Simulation summary

Ti4Nb3Al9 (P4/mmm), Al_{Ti}[0] (site 2 of 3), 32 atoms per supercell by DFT (r2SCAN) → mean radial shift ⟨Δr⟩ of the defect's first neighbours (negative if inward) -0.013 angstrom, max. displacement of host atoms 0.091 angstrom
ordered Ga0.2Al0.8P (Cm), v_{Al}[0] (site 3 of 4), 30 atoms per supercell by DFT-PBEsol → mean radial shift ⟨Δr⟩ of the defect's first neighbours (negative if inward) -0.118 angstrom, max. displacement of host atoms 0.148 angstrom